{"formula": "HfZrO4", "sg": "P2_1", "case": "Ba(Zr), an ordered alloy", "xc": "r2SCAN", "remark": "this charge state isn't settled", "minimum Ba–O interatomic distance in charge state +4 [Å]": 2.48, "magnitude of the Ba displacement from its lattice site for defect charge +4 [Å]": 0.48, "minimum Ba–O interatomic distance in charge state +3 [Å]": 2.44, "magnitude of the Ba displacement from its lattice site for defect charge +3 [Å]": 0.42, "minimum Ba–O interatomic distance in charge state +2 [Å]": 2.43, "magnitude of the Ba displacement from its lattice site for defect charge +2 [Å]": 0.45}
{"formula": "bixbyite In2O3", "sg": "Ia-3", "case": "Ba(In), on the 8a site with 6 O neighbours at a mean 2.18 Å", "xc": "DD-RSH-CAM", "remark": "this charge state isn't settled", "minimum Ba–O interatomic distance in charge state +3 [Å]": 2.41, "magnitude of the Ba displacement from its lattice site for defect charge +3 [Å]": 1.00}